When the fcc Al(111)/MnP-type NiSi(010) interface (listed bottom to top, common cell with 4:1 surface unit cells, peak strain 2.2%, successive crystals' close-packed directions rotated 14°) is calculated with LAK + Landauer transport (remark: the same calculation in r2SCAN missed its lab check on sharp joins of pure metals; an idealized interface), the Sharvin-corrected specific resistance is 1.13 fΩ m², the mean reflection coefficient for electrons arriving from the bottom Al layer is 69.3 %, the average electron reflection probability on incidence from the upper NiSi is 24.6 % and the area-normalized Landauer conductance is 0.4144 ×10¹⁵ S/m².

We ran HSE06 ΔSCF on r2SCAN+rVV10 geometries on a C atom (bonded to 3 H and C; one of 3 alike) of intact adsorbed tBuOH on amorphous Al₂O₃ with 7.2 OH groups/nm² (adsorption density 0.90 nm⁻²) (remark: one small patch, and a learned potential made the glass; the surface is metastable, as it has a lower form) and found that its BE(C 1s) relative to E_vac of the surface prior to adsorption (single-line experimental calibration) is 290.78 eV.

When hafnium oxide (HfO₂) in #14 (monoclinic baddeleyite phase, a < b < c, β = 100°, sheared on the (011) plane in the [100] direction, other stresses relaxed to zero) is calculated with DFT-r2SCAN, the initial shear modulus is 112 GPa.

We ran r2SCAN with a full core hole on an O atom (neighbours Ga at 1.84 Å (which has 5 O), Zn at 2.05 Å (6 O), In at 2.09 Å (5 O)) in glassy InGaZnO₄ (quenched structure 2, no defects, broadening of 1 eV, energy axis shifted so the ZnO peak matches experiment) (remark: not checked against measurements; a learned potential made the glass) and found that its X-ray absorption cross-section σ at O K-edge peak 1 of 3 is 1.09 Mb, its absolute height of the 2nd of 3 peaks in the oxygen K-edge absorption spectrum is 0.60 Mb and its O K-edge XAS peak height (absolute cross section, 3rd of 3 peaks) is 0.48 Mb.

We ran ωB97M-V//ωB97X-D3(BJ) on the gas-phase dissociation GaMe2(CF3) → GaMe(CF3) + CH3 (remark: not checked against measurements) and found that its bond strength (BDE, 0 K) is 3.28 eV.

We ran r2SCAN with HSE06 band edges on interstitial Au in C in Fd-3m (remark: a lower state may be missing; not converged with the cell's size; spin-orbit coupling matters here, and is left out; less sure for a partly filled d or f shell; the host's gap may be too narrow; the guest may have taken a host atom's site) and found that its (-1/+1) level relative to the valence band maximum is 3.35 eV and its (-1/+1) level's depth below the conduction band minimum is 1.95 eV.

When t-ZrO₂ (space group P42/nmc) with 6.25% Y on cation sites, 1.56% compensating V_O and 3.12% uncompensated V_O, each per O site (fully relaxed, single Zr₃₀Y₂O₆₁ SQS) is calculated with r2SCAN+rVV10, the effective coordination of Y atoms is 7.8, the mean interatomic distance from Y to its bonded neighbors is 2.318 Å, the effective coordination of Zr atoms is 6.6, the mean interatomic distance from Zr to its bonded neighbors is 2.156 Å, the effective coordination of O atoms is 3.5 and the mean interatomic distance from O to its bonded neighbors is 2.165 Å.

We ran DFT-r2SCAN on the F-H pair (F(O)–Hᵢ) in cubic yttrium oxide (most favourable atomic arrangement for each defect charge) (remark: the supercell may bias an open shell's anisotropy; not checked against measurements) and found that its minimum dE_f/dε over defect orientations for biaxial tensile strain in the (001) plane, q = -1, E_F at the VBM is -70 meV/%, its upper bound over defect orientations of the formation energy change per unit tensile biaxial strain in the (001) plane, charge -1, Fermi level at VBM is -43 meV/%, its minimum ∂E_form/∂ε over orientations, uniaxial tension along [110] with lateral relaxation, charge state -1, Fermi level at E_v is -39 meV/% and its maximum strain derivative of the defect formation energy over orientations, uniaxial tension along [110], charge state -1, Fermi level at the VBM is 5 meV/%.

We ran DD-RSH-CAM on a Pt atom occupying an Al lattice site in ordered Ga₀.₁₂₅Al₀.₈₇₅N in #8 (ordered alloy, Wyckoff position 2a, coordinated by 4 N at an average distance of 1.90 Å) (remark: spin-orbit coupling matters here, and is left out; less sure for a partly filled d or f shell; a charge may not be stable) and found that its (+2/+3) level relative to the valence band maximum is 0.27 eV and its (+2/+3) level's depth below the conduction band minimum is 5.71 eV.

We ran LAK + Boltzmann transport with a constant mean free path on the Ca-Ga compound Ca₃Ga₅ in #63 (r2SCAN-optimized geometry with lattice parameters a < b < c) (remark: the same calculation in r2SCAN missed its lab check; so anisotropic that a polycrystal's value can lie far from the mean) and found that its initial slope dρ_H/dB of the ordinary Hall resistivity for B ∥ a at 295 K (negative if electron-like) is -1.50 ×10⁻¹⁰ m³/C, its ordinary Hall coefficient for B ∥ b and ω_cτ ≪ 1 at 295 K (R_H < 0 for electrons) is 8.17 ×10⁻¹⁰ m³/C, its ordinary Hall resistivity per unit field ρ_H/B at 295 K for weak B along c (negative for electron-like conduction) is 7.18 ×10⁻¹⁰ m³/C and its ordinary Hall coefficient R_0 in the weak-field limit at 295 K, averaged over directions (negative for electron-like carriers) is 4.62 ×10⁻¹⁰ m³/C.

We ran DFT (LDA) on polar orthorhombic (Pca21) HfO₂ with Si on 6.25% of the cation sites ((001) film with ε_xx = ε_yy = -2% in the film plane, one Hf₃₀Si₂O₆₄ SQS supercell, all polar units switched together via the tetragonal phase) (remark: the same calculation in r2SCAN+rVV10 missed its lab check; the tetragonal structure is distorted; real films switch at far lower fields) and found that its intrinsic coercive field for forward switching, from the steepest slope of the energy path is 17.8 MV/cm and its intrinsic E_c from the steepest slope of the path (backward) is 14.9 MV/cm.

When the gas-phase reaction Pt(MeCp)HMe2 → Pt(MeCp)Me + CH4 is calculated with PBE0-D3(BJ) (remark: not checked against measurements; the saddle lies below the separated products), the ΔH‡ (298 K), one step is 68.6 kJ/mol and the entropy of activation at 298 K and 1 bar (one step) is 3 J/(mol K).

When polar orthorhombic ZrO₂ (space group 29) with cation-site Al at 6.25% and compensating O vacancies on 1.56% of the O sublattice (-1% biaxial strain relative to the polar phase's (001) plane, lowest-energy orientation for this phase, one Zr₃₀Al₂O₆₃ SQS cell) is calculated with DFT-r2SCAN (remark: not checked against measurements), the total energy relative to the ferroelectric orthorhombic (Pca2_1) film is 0.0 meV per formula unit.

We ran ωB97M-V/SMD//B3LYP-D4 on the aqueous cleavage of the Si-Br bond of Si(SiH3)3-Br (a cluster model of silicon after a halogen's etch) by water (helped by F⁻) (3 further explicit waters, etchant at 1 mol/L, associative path) (remark: this method missed its lab check; no saddle was found, so a constrained structure stands in for it; in ωB97M-V/SMD it lies below a neighboring minimum, so is no barrier from that side) and found that its Gibbs free energy of the first transition state (Si-O bond formation) relative to the separated reactants at 25 °C is 22.9 kJ/mol.

We ran ωB97X-D3(BJ) on the gas-phase Al(CH₃)₂Cl + SiH₂Cl₂ ligand-exchange product complex before dissociation into Al(CH₃)Cl₂ and SiH₂ClCH₃ (multiplicity = 1) and found that its length of the Al–C bond that is cleaved in the reaction is 3.86 Å, its Mayer bond order of the Al–C bond broken in the reaction is 0.00, its length of the Si–Cl bond that is cleaved in the reaction is 4.29 Å, its Mayer bond order of the Si–Cl bond broken in the reaction is 0.00, its aluminum–chlorine distance for the bond that the reaction forms is 2.12 Å and its Mayer bond order of the Al–Cl bond formed in the reaction is 1.12.

When the reaction Ir(EtCp)(chd)* + O* → Ir(EtCp)* + cyclo[CH(O)CHCH2CH2CHCH]* on Ir(211) (chd: 1,3-cyclohexadiene) is calculated with optB88-vdW//rev-vdW-DF2 (remark: the same calculation in rev-vdW-DF2 missed its lab check; the path may rise further; the barrier may be too low, as DFT didn't follow the whole path; a much lower path may exist; only an estimate, as no saddle converged), the activation energy relative to the separately adsorbed reactants is 2.70 eV.

When interstitial Ti in zinc-blende aluminum arsenide is calculated with DD-RSH-CAM (remark: a lower state may be missing; this method missed its lab check on levels), the zero-phonon line energy E_ZPL for capture of an electron by the defect with charge +2 is 1.30 eV, the relaxation energy for electron capture in charge state +2 is 0.16 eV, the average phonon energy for electron capture in charge state +2 is 41 meV, the lower limit on the Huang–Rhys factor for electron capture by a center of charge +2 is 3.9, the classical NMP barrier (e⁻ capture, initial charge state +2) is 2.03 eV and the vertical emission energy for radiative electron capture by the +2 state is 1.14 eV.

When the reaction O-H* + Ru(EtCp)(NC4H4) → O-Ru(EtCp)* + pyrrole (Ru(EtCp)(NC4H4) = (ethylcyclopentadienyl)(pyrrolyl)ruthenium) at a full inhibitor layer of (dimethylamino)trimethylsilane (bound by SiMe3(NMe2) + H* → SiC3H9* + C2H7N; 0.7 per nm²) on methyl-terminated amorphous SiO₂ with residual OH (2.8 Si-CH₃ and 1.4 OH per nm²), a model of SiOCH (1.45 nm² surface unit cell, gas-phase pressure of 10 Pa) is calculated with transition-state theory on ωB97M-V//r2SCAN+rVV10 (remark: not checked against measurements; one patch of a glass that a learned potential made; the slab may have a lower form; with estimated vibrations), the Arrhenius activation energy for desorption of the gaseous product at 250 °C is 0.82 eV and the log10 k_des (k_des in s⁻¹) for the gaseous product at 250 °C is 9.6.

When an O atom (of a hydroxyl; neighbours Zn at 2.00 Å (which has 4 O), Zn at 2.04 Å (4 O), In at 2.39 Å (6 O); H at 0.967 Å; 0.97 Å from the defect) at an O vacancy holding two H (charge +2; as one H on metal and a hydroxyl; the missing O was bonded to 2 In and 2 Zn; nearest metals In at 2.0 Å, Zn at 2.5 Å, In at 2.8 Å, Zn at 3.1 Å and Zn at 3.5 Å) in amorphous In-Ga-Zn oxide (In:Ga:Zn = 1:1:2) is calculated with DFT-r2SCAN (remark: such values missed their lab check; a learned potential made the glass), the electric quadrupole coupling constant C_Q of the O-17 nucleus is -6.31 MHz and the quadrupole asymmetry parameter η is 0.22.

When Ti-doped tetragonal HfO₂ (P42/nmc) with 6.25% of the cation sites substituted (fully relaxed, single Hf₃₀Ti₂O₆₄ SQS) is calculated with r2SCAN+rVV10, the effective coordination of Ti atoms is 4.3, the mean interatomic distance from Ti to its bonded neighbors is 1.883 Å, the effective coordination of Hf atoms is 6.5, the mean interatomic distance from Hf to its bonded neighbors is 2.128 Å, the effective coordination of O atoms is 3.1 and the mean interatomic distance from O to its bonded neighbors is 2.110 Å.

When orthorhombic zirconium ruthenium phosphide (geometry optimized at the r²SCAN level, axis convention b < a < c) is calculated with r2SCAN + Boltzmann transport with a constant mean free path (remark: this method missed its lab check; the bands' parts of the mean Hall coefficient nearly cancel, so unequal scattering could change even its sign), the initial slope dρ_H/dB of the ordinary Hall resistivity for B ∥ a at 295 K (negative if electron-like) is -0.967 ×10⁻¹⁰ m³/C, the ordinary Hall coefficient for B ∥ b and ω_cτ ≪ 1 at 295 K (R_H < 0 for electrons) is 0.614 ×10⁻¹⁰ m³/C, the ordinary Hall resistivity per unit field ρ_H/B at 295 K for weak B along c (negative for electron-like conduction) is -0.124 ×10⁻¹⁰ m³/C and the ordinary Hall coefficient R_0 in the weak-field limit at 295 K, averaged over directions (negative for electron-like carriers) is -0.159 ×10⁻¹⁰ m³/C.

When the Σ9 (552)/(-1-12)[1-10] asymmetric tilt grain boundary in bcc W is calculated with DFT-r2SCAN, the shortest W–W interatomic distance is 2.46 Å.

We ran DFT-r2SCAN on an In atom (bonded to 5 O; 3.42 Å from the defect) at an O vacancy (charge +2; the missing O was bonded to 3 In; nearest metals In at 1.7 Å, In at 2.3 Å, In at 2.4 Å, In at 3.1 Å and In at 3.3 Å) in a-InGaZnO (In:Ga:Zn = 10:1:1) (remark: such values missed their lab check, which had only other elements; a learned potential made the glass; includes a lasting rearrangement of the glass) and found that its ¹¹⁵In quadrupolar coupling constant C_Q is 132 MHz and its quadrupole asymmetry parameter η is 0.88.

We ran rev-vdW-DF2 on the reaction Al(CH3)2* + MoO2I2* → Al(CH3)2I* + MoO2I* on Mo(321) (remark: this method puts whole depositions too far uphill) and found that its ΔE of reaction with adsorbates at infinite separation is 0.47 eV.

We ran DFT-HSE06 on Nb5Sb4 in I4/m (r2SCAN structure) and found that its ρλ along the a axis at constant λ is 29.2 ×10⁻¹⁶ Ω m², its (ρ₀λ)_c, constant mean free path is 20.7 ×10⁻¹⁶ Ω m² and its ratio λ/⟨σ⟩ of mean free path to direction-averaged conductivity (constant λ) is 25.7 ×10⁻¹⁶ Ω m².

We ran rev-vdW-DF2//r2SCAN+rVV10 on the etch step (*Si)(*SiH)2Si(OH) + H2O(g) + H2O(g) → (*Si)(*SiH)Si(OH)2 + *SiH2 + H2O(g) (H2O breaking the Si-Si chain bond, with a second H2O as the proton's relay) on Si(110), with one H on each top Si atom (1.25 nm² cell) (remark: r2SCAN+rVV10 missed its lab check on barriers; a lower path may exist) and found that its E_a (from the adsorbed state) is 2.26 eV, its TS energy relative to isolated reactants is 1.46 eV and its E_a,rev (from adsorbed products) is 1.45 eV.

We ran r2SCAN+rVV10 on polar orthorhombic (Pca21) ZrO2 with Sc on 6.25% of the cation sites and Ta on 6.25% of the cation sites (stress-free, one quasi-random Zr28Sc2Ta2O64 cell, uniform polarization reversal with the polar and spacer layers swapping roles) (remark: another path to the same state is lower) and found that its cell volume per cation at the saddle point is 36.02 Å³ and its theoretical energy band gap (at the transition state) is 4.66 eV.

We ran RPBE on a 6-atom Rh cluster on bare TaC(100) (unreacted with the surface) (remark: the same calculation in r2SCAN+rVV10 missed its lab check; a larger cell may hold a lower, longer shape) and found that its energy of the heaped or upright form less the flat-lying form is 0.16 eV.

We ran PBE0-D3(BJ)//ωB97X-D3(BJ) on the electron-attachment-induced fragmentation of vapor-phase SOCl into SCl⁻ and neutral O (remark: not checked against measurements) and found that its thermochemical reaction threshold ΔE(0 K) is 2.44 eV.

When the aqueous SiH₃-Cl + H2O reaction (Si–Cl cleavage assisted by HF) (extra explicit waters: 3, etchant: 1 M, mechanism: associative) is calculated with PBE0-D3(BJ)/SMD//B3LYP-D4 (remark: this method missed its lab check), the reactant-complex free energy at 25 °C, referenced to the free reactants is 24.5 kJ/mol, the free energy of the adduct intermediate relative to the isolated reactants at 25 °C is 23.4 kJ/mol, the free energy at 25 °C of the transition state TS2 for Si–Cl cleavage with 4-fold H transfer relative to the reactants at infinite separation is 27.7 kJ/mol and the Gibbs free energy of the product complex relative to the separated reactants at 25 °C is 0.8 kJ/mol.

We ran ωB97M-V//ωB97X-D3(BJ) on the gas-phase dissociative ionization e⁻ + WCl2(NH2) → WCl(NH2) + Cl⁺ + 2 e⁻ (remark: not checked against measurements; a ground state's spin is unsure) and found that its thermochemical reaction threshold ΔE(0 K) is 17.63 eV.

We ran DD-PBE0 on HSE06 geometries on a Cl atom occupying a C lattice site in 4H-silicon carbide (4H polytype, charge +2, spin 1/2, on the hexagonal site of C, about Cs symmetry, nucleus: Si with 4 C at 1.88 to 1.90 Å and 1 Si at 2.62 Å, 2.62 Å from the atom with the most spin, mean of 2 alike) (remark: the isotropic part lacks core polarization) and found that its ²⁹Si isotropic hyperfine coupling constant is -25.7 MHz and its anisotropic part b of the silicon-29 hyperfine interaction (where A∥ = a + 2b) is -1.05 MHz.